Relaxed structures from a DFT study of interstitial C near the interface of nitrided SiO2 on the polar faces of 4H-SiC

They can include metastable forms and reference structures, such as a clean host or a free molecule. Learned potentials proposed many of the starting structures, and made any amorphous part.

A periodic cell (C84H3N13O62Si122, charge +1, net moment 1 μB), relaxed in r2SCAN:
284
Lattice="11.0972 0 0 -0.4268 11.089 0 -0.4669 -0.38 26.8402" pbc="T T T"
C 7.967 0.71 0.522
C 2.009 2.065 0.702
C 6.322 6.518 0.737
C 3.266 7.291 0.683
C 0.192 7.954 0.667
C 10.116 2.951 0.773
C 1.203 5.061 0.847
N 5.378 9.569 0.839
N 4.987 1.382 0.914
N 8.355 8.792 0.863
N 2.428 10.254 0.931
N 10.525 10.978 0.878
N 7.078 3.613 0.961
N 4.175 4.289 0.965
N 9.234 5.829 0.99
Si 7.076 10.013 1.212
Si 1.558 0.331 1.338
Si 9.713 1.151 1.27
Si 6.664 1.907 1.331
Si 3.739 2.593 1.347
Si 5.006 7.856 1.258
Si 1.975 8.556 1.315
Si 10.028 9.295 1.261
Si 4.117 10.761 1.34
Si 0.748 3.338 1.408
Si 8.762 4.141 1.409
Si 5.824 4.781 1.42
Si 2.928 5.519 1.414
Si -0.171 6.25 1.437
Si 8.028 7.079 1.372
C 7.092 10.033 3.141
C 1.56 0.386 3.235
C 9.669 1.157 3.172
C 6.694 1.862 3.229
C 3.696 2.596 3.25
C 4.972 7.777 3.186
C 1.973 8.502 3.221
C 10.1 9.247 3.191
C 4.119 10.736 3.234
C 0.73 3.341 3.283
C 8.818 4.095 3.285
C 5.836 4.83 3.29
C 2.865 5.569 3.288
C -0.129 6.287 3.292
C 7.953 7.057 3.25
Si 9.666 7.52 3.843
Si 6.678 8.302 3.83
Si 0.71 9.75 3.844
Si 8.789 10.523 3.758
Si 6.251 0.147 3.853
Si 3.271 0.875 3.875
Si 0.283 1.613 3.862
Si 8.392 2.362 3.87
Si 5.411 3.092 3.884
Si 2.439 3.833 3.903
Si 10.533 4.568 3.911
Si 7.537 5.326 3.9
Si 4.567 6.066 3.893
Si 1.575 6.791 3.896
Si 3.691 9.011 3.852
C 8.755 10.542 5.639
C 9.653 7.508 5.732
C 6.245 0.145 5.762
C 3.274 0.877 5.775
C 0.288 1.618 5.765
C 8.404 2.358 5.776
C 5.423 3.09 5.778
C 2.439 3.838 5.793
C 10.54 4.585 5.803
C 7.538 5.313 5.785
C 4.567 6.063 5.788
C 1.573 6.796 5.797
C 6.676 8.284 5.753
C 3.684 9.007 5.773
C 0.687 9.747 5.771
Si 10.006 9.29 6.116
Si 1.569 0.391 6.387
Si 9.683 1.119 6.368
Si 6.7 1.86 6.404
Si 3.723 2.603 6.402
Si 0.729 3.346 6.401
Si 8.825 4.089 6.398
Si 5.837 4.816 6.411
Si 2.866 5.565 6.413
Si -0.136 6.323 6.409
Si 7.945 7.029 6.39
Si 4.976 7.783 6.408
Si 1.981 8.512 6.425
Si 7.088 10.009 6.366
Si 4.12 10.734 6.402
C 9.62 9.133 7.893
C 1.666 0.438 8.273
C 9.719 1.081 8.27
C 6.726 1.851 8.302
C 3.763 2.617 8.286
C 0.744 3.343 8.29
C 8.834 4.084 8.278
C 5.838 4.794 8.305
C 2.879 5.56 8.301
C -0.133 6.334 8.309
C 7.921 6.953 8.297
C 5.004 7.768 8.308
C 2.057 8.506 8.339
C 7.072 10.003 8.28
C 4.136 10.734 8.308
C -0.484 9.394 8.715
Si 8.003 0.616 8.943
Si 5.014 1.368 8.944
Si 2.086 2.127 8.897
Si 10.099 2.844 8.87
Si 7.137 3.583 8.939
Si 1.168 5.087 8.904
Si 8.184 8.659 8.932
Si 0.033 0.1 9.036
Si 4.151 4.322 8.954
Si 9.268 5.793 8.954
Si 6.24 6.495 8.951
Si 3.326 7.264 8.97
Si 5.387 9.497 8.95
Si 2.452 10.249 8.974
Si 0.475 7.904 9.139
C 10.101 2.833 10.724
C 8.009 0.626 10.839
C 5.009 1.362 10.842
C 2.069 2.074 10.762
C 7.152 3.591 10.836
C 1.18 5.096 10.769
C 6.287 6.534 10.847
C 8.43 8.763 10.801
C -0.074 -0.059 10.904
C 4.162 4.325 10.866
C 9.291 5.794 10.855
C 3.305 7.263 10.881
C 5.426 9.479 10.852
C 2.436 10.224 10.889
C 0.34 7.962 10.985
Si 0.749 3.327 11.178
Si 9.716 1.157 11.478
Si 6.715 1.868 11.456
Si 3.727 2.601 11.483
Si 8.877 4.057 11.458
Si 5.879 4.813 11.496
Si 2.863 5.532 11.513
Si 8.005 7.032 11.454
Si 5.007 7.745 11.516
Si 10.148 9.272 11.475
Si 7.135 9.995 11.465
Si 4.159 10.724 11.485
Si 1.63 0.407 11.554
Si -0.101 6.235 11.562
Si 2.035 8.487 11.556
C 0.746 3.322 12.902
C 6.702 1.88 13.323
C 8.016 7.056 13.312
C 7.13 10.002 13.349
C 9.739 1.172 13.365
C 3.707 2.607 13.39
C 8.916 4.044 13.377
C 5.921 4.827 13.406
C 2.841 5.498 13.448
C 4.989 7.721 13.436
C 2.001 8.483 13.422
C 10.129 9.308 13.39
C 4.157 10.709 13.374
C 1.616 0.415 13.526
C -0.113 6.233 13.494
Si 0.376 1.833 13.932
Si 2.23 3.73 13.915
Si -0.36 4.369 13.946
Si 7.678 5.328 13.944
Si 6.276 0.158 13.967
Si 3.358 0.886 14.039
Si 8.418 2.357 13.955
Si 5.441 3.124 14.012
Si 9.693 7.58 13.982
Si 6.719 8.26 13.992
Si 3.713 8.984 13.975
Si 8.821 10.549 13.965
Si 4.57 5.959 14.075
Si 1.588 6.726 14.123
Si 0.737 9.739 14.099
C 0.754 3.287 15.227
H 6.735 8.259 15.471
O 8.403 2.19 15.592
O 7.966 5.458 15.554
O 3.516 8.949 15.596
O 8.569 10.734 15.597
N 6.321 0.406 15.708
O 3.661 0.968 15.659
O 4.569 5.678 15.711
N 9.513 7.784 15.687
N 5.399 3.102 15.769
N 0.749 9.429 15.841
N 1.657 6.798 15.893
Si 7.941 0.75 16.221
Si 5.081 1.465 16.321
H 0.744 3.258 16.315
Si 2.153 8.444 16.328
Si 9.001 6.325 16.453
O 10.375 5.45 16.706
Si -0.615 8.782 16.724
Si 5.028 4.495 16.752
Si 0.625 6.259 17.203
O 6.139 5.172 17.726
O 0.037 7.687 17.742
O 7.928 0.865 17.796
O 3.92 3.93 17.834
O 8.237 6.775 17.772
O 9.756 9.694 17.842
O 4.927 1.524 17.934
O 2.598 8.428 17.855
Si 6.884 6.353 18.541
O 1.171 5.656 18.623
O 5.964 7.679 18.694
O 0.301 0.644 18.827
Si 4.006 2.597 18.77
O 2.529 1.989 18.985
Si 10.018 10.476 19.231
Si 7.629 0.389 19.305
O 6.04 10.34 19.345
Si 2.48 8.856 19.395
O 2.094 10.425 19.409
Si 1.733 0.741 19.588
O 9.019 -0.224 19.815
Si 5.548 8.834 19.756
O 7.439 5.812 19.948
Si 0.689 6.375 20.041
O 3.96 8.77 20.022
O 10.148 6.22 20.126
O 1.439 7.834 20.116
O 7.411 1.744 20.154
O 4.639 2.84 20.225
O -0.37 9.801 20.561
Si 8.81 5.529 20.765
O 8.93 3.902 20.886
O 1.407 0.867 21.185
O 6.246 8.434 21.151
Si 7.922 2.716 21.358
O 1.2 5.636 21.393
Si 5.128 2.627 21.747
Si 0.206 10.666 21.833
O 6.551 3.383 21.932
O 5.417 1.075 22.139
O 8.572 6.162 22.224
O 7.576 10.438 22.162
O 8.664 1.839 22.506
Si 6.598 9.209 22.508
O 10.519 0.022 22.781
O 3.976 3.127 22.751
O 1.261 9.895 22.795
Si 8.968 0.326 23
Si 1.292 5.781 22.994
O 5.288 9.808 23.237
O 2.348 6.922 23.436
Si 5.262 0.238 23.515
Si 7.719 6.626 23.491
O 7.329 8.181 23.474
O 1.817 4.375 23.566
O 6.384 5.72 23.651
O -0.105 6.142 23.716
O 3.705 0.228 23.868
Si 3.176 3.664 24.036
Si 2.027 10.355 24.153
O 8.617 0.016 24.57
O 4.58 7.324 24.709
O 6.125 0.874 24.755
O 4.191 4.684 24.78
Si 5.286 5.866 24.815
O 8.622 6.535 24.811
Si 2.982 7.527 24.784
O 2.56 9.059 24.937
O 1.492 0.129 25.12
O 2.644 2.533 25.068
Si 10.117 6.059 25.072
O -0.066 2.16 25.189
O 8.252 2.381 25.332
O 9.981 4.477 25.443
Si 7.584 0.877 25.487
Si 1.411 1.655 25.661
Si 9.722 2.92 25.791
O 2.505 6.699 26.11
O -0.294 7.151 26.102
O 6.125 5.856 26.194
H 0.788 4.682 26.597

A periodic cell (C84H3N13O62Si122, charge +2), relaxed in r2SCAN:
284
Lattice="11.0972 0 0 -0.4268 11.089 0 -0.4669 -0.38 26.8402" pbc="T T T"
C 7.984 0.712 0.532
C 2.026 2.074 0.693
C 6.347 6.519 0.728
C 3.286 7.296 0.669
C 0.205 7.959 0.661
C 10.129 2.949 0.78
C 1.216 5.069 0.849
N 5.407 9.579 0.844
N 5.007 1.394 0.903
N 8.369 8.795 0.866
N 2.45 10.262 0.924
N 10.541 10.982 0.878
N 7.096 3.618 0.962
N 4.195 4.295 0.961
N 9.25 5.833 0.997
Si 5.035 7.858 1.229
Si 7.104 10.021 1.224
Si 1.575 0.343 1.317
Si 9.725 1.147 1.282
Si 6.684 1.913 1.327
Si 3.756 2.601 1.332
Si 1.993 8.563 1.292
Si 10.039 9.299 1.253
Si 4.143 10.776 1.317
Si 0.763 3.342 1.399
Si 8.778 4.143 1.408
Si 5.844 4.787 1.413
Si 2.947 5.524 1.398
Si -0.159 6.259 1.436
Si 8.048 7.085 1.378
C 1.577 0.401 3.217
C 9.683 1.142 3.2
C 6.712 1.869 3.228
C 3.714 2.603 3.243
C 5.005 7.773 3.159
C 1.995 8.512 3.215
C 10.114 9.246 3.178
C 7.129 10.035 3.171
C 4.149 10.755 3.215
C 0.745 3.347 3.277
C 8.832 4.097 3.287
C 5.857 4.836 3.29
C 2.885 5.57 3.278
C -0.121 6.297 3.3
C 7.981 7.065 3.266
Si 6.285 0.154 3.849
Si 6.703 8.305 3.835
Si 3.745 9.023 3.776
Si 0.697 9.771 3.791
Si 8.834 10.496 3.823
Si 3.288 0.882 3.855
Si 0.294 1.622 3.857
Si 8.409 2.362 3.869
Si 5.428 3.098 3.879
Si 2.453 3.836 3.891
Si 10.546 4.569 3.901
Si 7.558 5.335 3.903
Si 4.587 6.07 3.877
Si 1.588 6.781 3.859
Si 9.688 7.547 3.878
C 3.768 9.032 5.694
C 0.688 9.788 5.699
C 8.836 10.482 5.749
C 6.289 0.152 5.762
C 3.29 0.883 5.768
C 0.294 1.627 5.761
C 8.418 2.357 5.773
C 5.434 3.099 5.779
C 2.446 3.847 5.788
C 10.551 4.584 5.792
C 7.558 5.328 5.795
C 4.582 6.068 5.782
C 1.591 6.813 5.785
C 9.686 7.544 5.781
C 6.692 8.285 5.765
Si 2.026 8.587 6.064
Si 1.575 0.409 6.359
Si 9.689 1.114 6.382
Si 6.715 1.871 6.399
Si 3.731 2.611 6.393
Si 0.732 3.35 6.392
Si 8.834 4.087 6.392
Si 5.856 4.825 6.409
Si 2.886 5.569 6.396
Si -0.139 6.316 6.391
Si 7.975 7.05 6.404
Si 4.997 7.779 6.395
Si 10.108 9.256 6.39
Si 7.127 10.002 6.391
Si 4.163 10.759 6.369
C 2.128 8.984 7.903
C 1.557 0.418 8.261
C 9.69 1.092 8.272
C 6.721 1.867 8.298
C 3.735 2.589 8.283
C 0.723 3.343 8.284
C 8.819 4.069 8.273
C 5.848 4.817 8.31
C 2.878 5.501 8.293
C -0.172 6.258 8.285
C 7.978 7.041 8.311
C 4.971 7.771 8.315
C 10.127 9.246 8.312
C 7.118 9.99 8.297
C 4.189 10.76 8.29
C 1.875 8.028 8.693
Si 7.987 0.625 8.94
Si 5.032 1.396 8.946
Si 2.023 2.124 8.894
Si 10.086 2.826 8.875
Si 7.132 3.587 8.944
Si 1.149 5.07 8.913
Si 9.225 5.763 8.946
Si 8.387 8.773 8.95
Si -0.125 -0.107 8.955
Si 4.164 4.282 8.959
Si 6.285 6.535 8.955
Si 5.423 9.49 8.967
Si 2.497 10.507 8.99
Si 3.439 7.061 9.103
Si 0.043 7.9 9.098
C 10.083 2.829 10.725
C 7.985 0.627 10.838
C 4.993 1.359 10.838
C 2.041 2.065 10.755
C 7.135 3.59 10.838
C 1.162 5.104 10.773
C 9.263 5.787 10.848
C 8.406 8.775 10.845
C 2.422 10.226 10.847
C -0.113 -0.106 10.855
C 4.146 4.314 10.868
C 6.275 6.537 10.852
C 3.305 7.234 10.944
C 0.234 7.997 10.941
C 5.41 9.475 10.862
Si 0.723 3.325 11.181
Si 1.577 0.397 11.531
Si 9.702 1.141 11.46
Si 6.701 1.868 11.463
Si 3.704 2.589 11.487
Si 8.858 4.05 11.465
Si 5.867 4.811 11.505
Si 7.988 7.04 11.465
Si 1.979 8.484 11.512
Si 10.088 9.292 11.533
Si 7.116 9.999 11.481
Si 4.151 10.723 11.488
Si 2.84 5.498 11.552
Si -0.139 6.237 11.554
Si 5.015 7.747 11.553
C 0.731 3.322 12.903
C 6.68 1.878 13.325
C 7.996 7.053 13.322
C 9.721 1.165 13.353
C 3.686 2.602 13.387
C 8.898 4.041 13.378
C 5.902 4.826 13.411
C 1.966 8.483 13.38
C 10.102 9.313 13.42
C 7.106 10.005 13.362
C 4.133 10.707 13.364
C 1.591 0.408 13.503
C 2.823 5.487 13.467
C -0.133 6.238 13.483
C 4.974 7.72 13.454
Si 0.352 1.828 13.925
Si 2.209 3.719 13.93
Si -0.379 4.367 13.947
Si 6.252 0.158 13.976
Si 3.332 0.882 14.031
Si 8.399 2.352 13.954
Si 5.42 3.122 14.019
Si 7.661 5.324 13.954
Si 9.67 7.579 13.996
Si 6.705 8.262 14.013
Si 3.682 8.982 13.956
Si 8.795 10.554 13.983
Si 4.555 5.955 14.094
Si 1.567 6.727 14.121
Si 0.712 9.74 14.101
C 0.733 3.276 15.227
H 6.723 8.261 15.491
O 3.632 0.962 15.649
O 8.382 2.187 15.587
O 7.957 5.449 15.56
O 3.476 8.955 15.57
O 8.543 10.74 15.608
N 6.293 0.408 15.71
O 4.556 5.679 15.723
N 9.495 7.778 15.695
N 5.37 3.1 15.771
N 0.73 9.428 15.836
N 1.642 6.804 15.883
Si 7.913 0.754 16.233
Si 5.048 1.462 16.326
H 0.718 3.244 16.315
Si 2.131 8.448 16.332
Si 8.991 6.315 16.464
O 10.372 5.445 16.698
Si -0.631 8.78 16.729
Si 5.015 4.494 16.768
Si 0.618 6.256 17.203
O 6.136 5.167 17.73
O 0.034 7.686 17.737
O 7.901 0.873 17.804
O 3.91 3.931 17.846
O 8.233 6.763 17.783
O 2.595 8.443 17.849
O 9.746 9.693 17.845
O 4.897 1.517 17.934
O 1.172 5.655 18.616
Si 6.879 6.343 18.555
O 5.964 7.672 18.703
O 0.301 0.637 18.828
Si 3.996 2.597 18.785
O 2.518 1.997 19.006
Si 10.016 10.474 19.237
Si 7.622 0.388 19.317
Si 2.479 8.859 19.398
O 6.037 10.336 19.353
O 2.097 10.428 19.418
Si 1.727 0.741 19.6
O 9.016 -0.224 19.814
Si 5.546 8.829 19.765
O 7.44 5.799 19.958
Si 0.692 6.371 20.04
O 3.958 8.762 20.021
O 10.152 6.212 20.119
O 1.436 7.832 20.108
O 7.413 1.742 20.165
O 4.652 2.834 20.229
O -0.373 9.794 20.564
Si 8.817 5.522 20.768
O 8.941 3.897 20.893
O 1.396 0.863 21.195
O 6.244 8.428 21.16
Si 7.934 2.713 21.368
O 1.209 5.635 21.39
Si 5.142 2.624 21.752
Si 0.206 10.654 21.838
O 6.564 3.382 21.943
O 5.429 1.072 22.148
O 8.588 6.165 22.224
O 7.573 10.439 22.164
O 8.678 1.834 22.513
Si 6.6 9.207 22.514
O 10.521 0 22.793
O 3.989 3.128 22.752
O 1.268 9.887 22.796
Si 8.973 0.318 23.003
Si 1.308 5.781 22.99
O 5.292 9.802 23.249
O 2.372 6.918 23.429
Si 5.27 0.235 23.522
Si 7.732 6.628 23.488
O 7.341 8.183 23.478
O 1.832 4.377 23.567
O 6.395 5.723 23.647
O -0.085 6.142 23.719
O 3.711 0.228 23.872
Si 3.192 3.667 24.035
Si 2.035 10.351 24.151
O 8.623 0.01 24.576
O 4.596 7.321 24.736
O 6.13 0.869 24.769
O 4.206 4.683 24.786
Si 5.305 5.861 24.817
O 8.634 6.533 24.81
Si 2.996 7.525 24.778
O 2.571 9.056 24.939
O 1.503 0.126 25.124
O 2.659 2.535 25.067
Si 10.129 6.057 25.067
O -0.057 2.159 25.189
O 8.26 2.378 25.34
Si 7.593 0.874 25.487
O 9.992 4.477 25.453
Si 1.423 1.656 25.648
Si 9.732 2.918 25.79
O 2.506 6.697 26.105
O -0.285 7.15 26.103
O 6.157 5.841 26.193
H 0.793 4.695 26.598

A periodic cell (C84H3N13O62Si122, charge +2), relaxed in r2SCAN:
284
Lattice="11.0972 0 0 -0.4268 11.089 0 -0.4669 -0.38 26.8402" pbc="T T T"
C 7.983 0.712 0.526
C 2.026 2.071 0.696
C 6.347 6.524 0.739
C 3.288 7.3 0.675
C 0.209 7.961 0.666
C 10.129 2.951 0.775
C 1.219 5.076 0.843
N 5.411 9.575 0.846
N 5.008 1.389 0.906
N 8.376 8.798 0.876
N 2.451 10.263 0.932
N 10.545 10.983 0.886
N 7.095 3.617 0.963
N 4.197 4.301 0.956
N 9.252 5.835 1.001
Si 5.032 7.861 1.25
Si 7.106 10.02 1.226
Si 1.577 0.337 1.322
Si 9.721 1.148 1.268
Si 6.684 1.912 1.327
Si 3.76 2.606 1.318
Si 1.996 8.56 1.303
Si 10.047 9.299 1.265
Si 4.147 10.766 1.321
Si 0.764 3.35 1.384
Si 8.778 4.145 1.406
Si 5.846 4.791 1.414
Si 2.948 5.53 1.403
Si -0.156 6.263 1.442
Si 8.051 7.087 1.384
C 1.58 0.394 3.243
C 9.671 1.142 3.181
C 6.71 1.865 3.231
C 3.721 2.614 3.227
C 4.997 7.782 3.183
C 1.997 8.505 3.213
C 10.124 9.249 3.193
C 7.13 10.036 3.173
C 4.155 10.735 3.217
C 0.746 3.36 3.26
C 8.832 4.097 3.285
C 5.86 4.841 3.289
C 2.885 5.576 3.281
C -0.117 6.303 3.303
C 7.983 7.068 3.269
Si 3.325 0.889 3.808
Si 0.273 1.641 3.801
Si 6.701 8.306 3.841
Si 3.716 9.012 3.836
Si 0.719 9.731 3.826
Si 8.836 10.496 3.819
Si 6.282 0.148 3.857
Si 8.405 2.364 3.869
Si 5.436 3.105 3.871
Si 2.456 3.843 3.879
Si 10.543 4.58 3.896
Si 7.561 5.339 3.902
Si 4.587 6.074 3.885
Si 1.593 6.795 3.888
Si 9.69 7.548 3.886
C 3.349 0.902 5.713
C 0.258 1.664 5.7
C 8.835 10.489 5.743
C 6.275 0.141 5.777
C 8.413 2.355 5.779
C 5.447 3.109 5.77
C 2.449 3.844 5.778
C 10.544 4.592 5.785
C 7.565 5.333 5.792
C 4.584 6.071 5.785
C 1.588 6.805 5.792
C 9.693 7.554 5.784
C 6.697 8.287 5.763
C 3.715 9.01 5.762
C 0.731 9.758 5.758
Si 1.596 0.447 6.024
Si 9.681 1.11 6.372
Si 6.707 1.864 6.403
Si 3.752 2.632 6.37
Si 0.729 3.376 6.369
Si 8.834 4.09 6.395
Si 5.863 4.837 6.405
Si 2.881 5.575 6.399
Si -0.13 6.321 6.398
Si 7.981 7.055 6.404
Si 5.001 7.786 6.407
Si 2.021 8.521 6.404
Si 10.108 9.272 6.391
Si 7.127 10 6.393
Si 4.146 10.723 6.391
C 1.698 0.841 7.846
C 9.7 1.094 8.277
C 6.7 1.859 8.303
C 3.789 2.638 8.268
C 0.712 3.394 8.269
C 8.83 4.079 8.276
C 5.866 4.827 8.302
C 2.882 5.548 8.289
C -0.144 6.316 8.284
C 7.977 7.028 8.306
C 4.996 7.773 8.311
C 2.01 8.452 8.323
C 10.087 9.215 8.305
C 7.127 9.992 8.3
C 4.122 10.72 8.316
C 1.471 -0.101 8.66
Si 7.965 0.63 8.944
Si 2.101 2.349 8.909
Si 10.087 2.839 8.885
Si 7.134 3.59 8.942
Si 1.156 5.136 8.901
Si 9.263 5.794 8.941
Si 5.002 1.361 8.959
Si 4.182 4.357 8.956
Si 6.277 6.542 8.952
Si 3.311 7.235 8.968
Si 0.281 7.998 8.977
Si 8.374 8.735 8.954
Si 5.436 9.484 8.957
Si 2.585 10.021 9.107
Si 10.314 10.87 9.081
C 2.039 2.059 10.723
C 10.081 2.826 10.73
C 7.983 0.627 10.843
C 4.989 1.355 10.848
C 7.136 3.59 10.837
C 1.163 5.102 10.76
C 9.27 5.793 10.843
C 6.274 6.536 10.847
C 8.409 8.765 10.847
C -0.148 -0.115 10.919
C 4.149 4.319 10.861
C 3.282 7.253 10.874
C 0.279 8.011 10.882
C 5.417 9.476 10.858
C 2.451 10.192 10.948
Si 0.717 3.335 11.176
Si 1.588 0.381 11.532
Si 9.682 1.154 11.494
Si 6.698 1.871 11.467
Si 3.712 2.594 11.485
Si 8.859 4.06 11.462
Si 5.868 4.815 11.501
Si 2.846 5.526 11.516
Si -0.127 6.263 11.52
Si 7.985 7.032 11.463
Si 4.99 7.739 11.519
Si 1.984 8.452 11.546
Si 10.102 9.243 11.538
Si 7.121 9.99 11.484
Si 4.171 10.72 11.521
C 0.739 3.313 12.894
C 6.684 1.876 13.33
C 7.997 7.048 13.321
C 9.721 1.167 13.373
C 3.686 2.599 13.381
C 8.901 4.041 13.375
C 5.904 4.822 13.406
C 2.825 5.49 13.444
C 4.97 7.713 13.432
C 1.969 8.464 13.408
C 10.109 9.296 13.424
C 7.111 10.001 13.365
C 4.146 10.702 13.39
C 1.594 0.405 13.502
C -0.127 6.239 13.464
Si 0.359 1.829 13.929
Si 2.216 3.725 13.915
Si -0.374 4.371 13.928
Si 6.262 0.155 13.988
Si 3.338 0.879 14.036
Si 8.4 2.356 13.965
Si 5.423 3.121 14.017
Si 7.661 5.322 13.953
Si 9.673 7.566 13.998
Si 6.7 8.253 14.001
Si 3.688 8.969 13.966
Si 8.8 10.544 13.986
Si 4.554 5.953 14.08
Si 1.568 6.714 14.123
Si 0.719 9.725 14.108
C 0.739 3.287 15.216
H 6.707 8.248 15.48
O 8.385 2.192 15.597
O 7.953 5.443 15.56
O 3.489 8.932 15.582
O 8.549 10.737 15.611
N 6.302 0.41 15.72
O 3.636 0.967 15.652
O 4.551 5.677 15.711
N 9.499 7.767 15.698
N 5.37 3.102 15.767
N 0.739 9.415 15.844
N 1.637 6.781 15.886
Si 7.922 0.755 16.239
Si 5.055 1.465 16.328
H 0.724 3.261 16.305
Si 2.138 8.423 16.334
Si 8.985 6.308 16.468
O 10.363 5.433 16.707
Si -0.625 8.768 16.733
Si 5.008 4.496 16.762
Si 0.613 6.239 17.208
O 6.125 5.169 17.729
O 0.034 7.672 17.741
O 7.915 0.871 17.809
O 3.901 3.929 17.838
O 8.221 6.764 17.78
O 9.755 9.687 17.846
O 4.904 1.523 17.936
O 2.602 8.4 17.852
O 1.165 5.64 18.623
Si 6.868 6.346 18.555
O 5.948 7.671 18.705
O 0.277 0.646 18.842
Si 3.986 2.596 18.778
O 2.51 1.984 18.981
Si 10.007 10.467 19.241
Si 7.616 0.379 19.316
O 6.021 10.337 19.342
Si 2.468 8.847 19.39
O 2.069 10.412 19.372
Si 1.719 0.732 19.584
O 8.999 -0.254 19.814
Si 5.532 8.832 19.762
O 7.432 5.804 19.959
Si 0.685 6.363 20.043
O 3.945 8.773 20.027
O 10.145 6.207 20.121
O 1.428 7.825 20.11
O 7.407 1.732 20.167
O 4.627 2.833 20.229
O -0.377 9.793 20.569
Si 8.809 5.518 20.766
O 8.93 3.892 20.882
O 1.42 0.848 21.186
O 6.235 8.438 21.156
Si 7.922 2.711 21.363
O 1.202 5.63 21.396
Si 5.129 2.624 21.749
Si 0.209 10.656 21.838
O 6.55 3.384 21.93
O 5.421 1.073 22.144
O 8.585 6.149 22.228
O 7.578 10.436 22.168
O 8.662 1.839 22.516
Si 6.599 9.207 22.512
O 10.525 0.027 22.783
O 3.984 3.126 22.759
O 1.26 9.883 22.804
Si 8.973 0.324 23.001
Si 1.304 5.782 22.995
O 5.295 9.806 23.253
O 2.366 6.921 23.432
Si 5.266 0.237 23.52
Si 7.73 6.623 23.491
O 7.337 8.176 23.47
O 1.829 4.38 23.576
O 6.397 5.715 23.657
O -0.089 6.147 23.724
O 3.708 0.227 23.872
Si 3.19 3.669 24.041
Si 2.032 10.349 24.154
O 8.626 0.015 24.575
O 4.597 7.323 24.724
O 6.128 0.875 24.764
O 4.205 4.683 24.792
Si 5.303 5.864 24.821
O 8.633 6.54 24.814
Si 2.997 7.526 24.779
O 2.571 9.058 24.944
O 1.5 0.125 25.127
O 2.657 2.536 25.074
Si 10.127 6.063 25.072
O -0.058 2.163 25.189
O 8.257 2.383 25.338
Si 7.591 0.877 25.482
O 9.989 4.481 25.453
Si 1.421 1.655 25.649
Si 9.729 2.922 25.786
O 2.517 6.7 26.109
O -0.285 7.155 26.107
O 6.15 5.856 26.2
H 0.799 4.713 26.593
